Task: estimate the GGA-PBEsol result for NaCd2AlSe3S [Cm] (remark: doubtful).
Answer: hole effective mass (harmonic mean over directions) 0.693 mₑ

Q: What does LDA give for monoclinic Cu2CdSiSeTe3 [Cm]?
A: The theoretical energy gap is 0.2 eV.

Task: estimate the PET-OMat-S (machine-learned potential) result for orthorhombic ordered AlAs0.5Sb0.5 [C222].
Answer: V/N 27 A^3/atom

Task: estimate the WC result for orthorhombic MgCd2Te3 [Cmc21].
Answer: ΔHf -0.5 eV/atom

Q: What does r²SCAN give for VPbO2 [R-3m] (+1% uniaxial strain along [11-20])?
A: The V/N is 14 A^3/atom.

Q: What does GGA-PBEsol give for cubic MnIrCo4 [F-43m] (remark: doubtful: two programs disagree under PBEsol)?
A: The spin polarisation of the electronic states near the Fermi level is -51.14 %.

Task: estimate the LDA result for Mg3BN3 [P63/mmc].
Answer: theoretical energy gap 1.4 eV

Task: estimate the r²SCAN result for Rb4HCl2Br [P2/m] (+1% uniaxial strain along [100], other dimensions held).
Answer: energy relative to the unstrained structure 0.267 meV atom⁻¹ and σ (uniaxial, tension positive) 0.232 GPa

Q: What does SG4 give for tetragonal Ta3W2Co [P4/mmm] (remark: without LO-TO splitting)?
A: The highest-frequency Γ mode without LO–TO splitting is 216 cm-1.

Q: What does r²SCAN give for Sc2In3N5 [Imm2]?
A: The ΔHf is -0.8 eV/atom.

Q: What does r²SCAN give for orthorhombic ordered SrNiSi2.5Ge0.5 [Amm2]?
A: The ΔHf is -0.5 eV/atom.

Q: What does SOGGA11 give for tetragonal Rb2HgSe2 [I4/mmm]?
A: The mean electronic dielectric constant ε∞ is 3.175 and the directionally averaged long-wavelength refractive index is 1.782.

Task: estimate the r²SCAN result for tetragonal ordered Mg0.5Zn0.5S [I-42d].
Answer: V/N 21 A^3/atom

Experiment gives unstrained LiIO3 (P63) a highest zone-centre phonon of 848 cm⁻¹ (single crystal, E1 polar mode, Raman).
Task: estimate the GGA-PBEsol result for hexagonal lithium iodate (biaxial ε∥ = -0.8%, (0001) plane) (remark: without LO-TO splitting).
Answer: highest-frequency Γ mode without LO–TO splitting 779 cm-1

Task: estimate the BEEF-vdW result for tetragonal AuZnAl4 [I41/amd].
Answer: electronic DOS in a window of about ±0.4 eV centered on the Fermi energy 0.266 states/eV per atom

Q: What does PET-OMAD-S (machine-learned potential) give for monoclinic ordered Mg0.75Zn0.25Se0.25Te0.75 [Cm] (+1.5% (100) biaxial strain, out-of-plane dimension fixed)?
A: The lowest Γ-point phonon frequency excluding acoustic modes (imaginary reported as negative) is 36.74 cm-1.